Crystal, Symmetry, System, Method, Remark, Result
Hf (hafnium metal), "P6_3/mmc, No. 194", "La diffusion via vacancies, on Hf's site, paired with a vacancy of Hf", DFT (r2SCAN), this method missed its lab check on differences between solutes, intrinsic diffusion activation energy (equilibrium vacancies) 3.19 eV; diffusion activation energy at constant vacancy concentration 0.67 eV
"Re_2 on Si(111):CH3, one CH3 per outermost Si atom", -, -, r2SCAN+rVV10, "this method missed its lab check; reactions weren't searched for, so a lower one may exist", energy of the configuration with broken surface bonds relative to the lowest-energy intact one -2.93 eV
CH3CHCH2* → CH2CHCH2* + H* on Si-terminated IrSi(011) (b < a < c) with 5.1 Cl nm⁻² preadsorbed, -, 1.57 nm² cell, optB88-vdW//rev-vdW-DF2, not checked against measurements, "surface reaction energy ΔE, each adsorbate in its own cell -0.03 eV"
"fluorinated α-Al2O3(0001), with 15.3 bridging F per nm²", -, "band of the Al-F stretch of F bonded to two Al (mixed with the symmetric Al-F stretch of F bonded to two Al; motion of the slab's own bonds; 20 modes per cell), 1.4 nm² cell", r2SCAN+rVV10, not checked against measurements, IR band intensity per simulation cell (electric field along the surface normal) 0.0 km/mol
a free-standing (010) film of 4 cation layers cut from polar orthorhombic (Pca21) HfO2, -, "polar axis c, with 2 × (O replaced by 2 F) on each face per 26 Å² cell", PBEsol on r2SCAN+rVV10 geometries, not checked against measurements; it may have no barrier to the lower form; only metastable, "relative energy (references: monoclinic P21/c bulk, free HF and free H2O, 0 K) -301.6 meV per cation"
"perovskite-type CaTiO3 with 2 Nd and 1 vacancy, both on the Ca sublattice, per 8 formula units", -, "lowest arrangement found, stress-free, space group Pmm2, pseudocubic axes a ≤ b ≤ c, single domain at 0 K and fixed strain", r2SCAN+rVV10 with PBEsol's Born charges and ε∞, "this method missed its lab check; the perovskite cell's tilts and polarity may come from its cation order; a very soft mode makes the permittivity uncertain along one axis; the cell is polar, so this may be a frozen ferroelectric's response; r2SCAN+rVV10 overestimates undoped CaTiO3's permittivity", ⟨εs⟩ 108; static εr (E ∥ a) 169; static κ along the b axis 105; c-axis static dielectric constant 50.9
elementary step CHCN* + * → CH* + CN* on Al-terminated NiAl(100), -, -, harmonic transition-state theory on RPBE//rev-vdW-DF2, -, "log10 of the rate constant of the forward reaction in s⁻¹ at 200 °C -5.0; log10 of the rate constant of the forward reaction in s⁻¹ at 300 °C -1.8; log10 of the rate constant of the forward reaction in s⁻¹ at 400 °C 0.4; log10 of the site-normalized backward rate constant in s⁻¹ at unit coverages, 300 °C 0.3"
"CoCp(CO)2 adsorbed on bare TiN(111), ending in Ti", -, "coverage 1.08 per nm², intact", r2SCAN+rVV10, "partly dissociated, with a bond stretched by over 18%; may include a change of the slab's magnetic state; the slab's magnetism is unchecked; the slab's magnetism is probably much exaggerated", adsorbate net charge from Bader analysis -5.20 e; work function shift upon adsorption -0.79 eV; magnitude of the net Hirshfeld spin moment on the adsorbate 1.59 Bohr magnetons
initially clean Cu(111) surface with H at a coverage of 9.1 × 10¹⁴ cm⁻², -, "recoil ejection of Cu from the surface, kick along the outward normal to the Cu atom, which has 9 Cu-Cu and 2 Cu-H bonds to the surface and lies 0.93 Å below the highest atom, 0.66 nm² cell at 0 K, one trajectory after a recoil of 5.27 eV", r2SCAN molecular dynamics, -, force on Cu at 13.99 fs (positive back toward the surface) 0.87 eV/Å; force on Cu at 27.19 fs (positive back toward the surface) 1.09 eV/Å; force on Cu at 40.39 fs (positive back toward the surface) 1.69 eV/Å; force on Cu at 55.79 fs (positive back toward the surface) 1.97 eV/Å; force on Cu at 73.39 fs (positive back toward the surface) 2.15 eV/Å; force on Cu at 97.59 fs (positive back toward the surface) 1.48 eV/Å
adsorbed Sb monomer at a type-B step (triangular microfacet) on Ti(0001), -, -, RPBE, -, energy at the lower step edge relative to the terrace -0.563 eV
complexation equilibrium [Pb(C3H2O4)(H2O)3](aq) + C3H2O4²⁻(aq) ⇌ [Pb(C3H2O4)2(H2O)]²⁻(aq) + 2 H2O, -, "ligand, in any protonation state: malonate", ωB97M-V/SMD//B3LYP-D4 with 12 explicit outer waters plus a DLPNO-CCSD(T) correction found without them, the same calculation in ωB97M-V/SMD missed its lab check; the method's mean absolute error on like measurements is 2.3 log units, common logarithm of the equilibrium binding constant at 25 °C 2.4
"amorphous-phase SiO2, θ(F) = 4.1 nm⁻²", -, "ligand transfer F* + Zn(CH3)2 → CH3* + ZnF(CH3), which hands CH3 to a top Si atom (originally bonded to 3 O and 1 F), 1.45 nm² cell", r2SCAN+rVV10, "not checked against measurements; one patch of a glass that a learned potential made; the surface is metastable, as it has a lower form", "adsorption energy before reaction (negative if bound) -0.42 eV; reaction energy ΔE = E(separated products) − E(separated reactants) 0.30 eV; ΔE_rxn (separated reactants → adsorbed products, before desorption) -0.20 eV; energy to desorb the gaseous product 0.50 eV"
a free-standing (111) film of 6 cation layers cut from polar orthorhombic (Pca21) Hf0.5Zr0.5O2, -, "polar axis c, Hf and Zr in alternate planes, with 1 × (OH⁻ added on the positive face and H⁺ added on the negative face), doped with 1 Ti for Hf per 45 Å² cell, dopants in the outermost cation layer at the polarization's positive face", r2SCAN+rVV10, not checked against measurements, mean effective co-ordination number of titanium 4.5; average bond length around titanium 1.914 angstrom; mean Bader charge qB of titanium 2.27 e; average change in the vectors between bonded atoms far from any dopant 0.00 angstrom
a-InGaZnO4 at a low density of 5.24 g/cm³, -, metal atom (of those within 4 Å) whose 1s level changes most at interstitial H (charge +1), DFT (r2SCAN), "such values missed their lab check, which had only other elements; a learned potential made the glass; most sites include a lasting rearrangement of the glass", "7-site mean of the magnitude of C_Q = eQV_zz/h for In-115 where the atom in question is In 246 MHz; ¹¹⁵In C_Q magnitude (min. of 7 In sites) 147 MHz; ¹¹⁵In C_Q magnitude (max. of 7 In sites) 358 MHz; site-to-site variation in the absolute ¹¹⁵In quadrupole coupling constant C_Q (1σ, 7 indium sites) 61 MHz"
the second intermediate in the aqueous cleavage of the Si-Si bond of Si(SiH3)F2-SiH3 (a cluster model of silicon) by HF2⁻, -, "1 further explicit water, etchant at 1 mol/L, associative path; at this point: with the bond broken and a new group on the center", B3LYP-D4/C-PCM, -, internuclear distance of the scissile Si–Si bond to the leaving group 3.993 angstrom
"AlN(10-10), with one OH on each top Al and one H on each top N", -, "Si atom (in SiH3; bonded to 3 H, and to O of the surface) of the adsorbed product of the step O-H* + SiH3(NiPr2) → O-SiH3* + HNiPr2, coverage 1.08 per nm²", HSE06 ΔSCF on r2SCAN+rVV10 geometries, "not checked against measurements; the surface is metastable, as it has a lower form; the product may have lower forms", Si 2p3/2 core-level shift with respect to gaseous SiH3(NiPr2) (its Si bound to 3 H and N) -0.28 eV